First-principles data

Task: estimate the r2SCAN result for the (100) surface plane of lead orthoarsenate (Pb3(AsO4)2) (P21/c, monoclinic).
Answer: ionization energy 5.8 eV